When ScMnGe (I4/mmm) is calculated with r²SCAN+rVV10 (remark: doubtful: it includes the strain energy of another functional's geometry), the energy per atom referenced to the P-62m structure is 42.80 meV per atom. When HfRuGe (Ima2) is calculated with r²SCAN-L (remark: doubtful: it includes the strain energy of another functional's geometry), the energy per atom referenced to the P-62m structure is -14.30 meV per atom.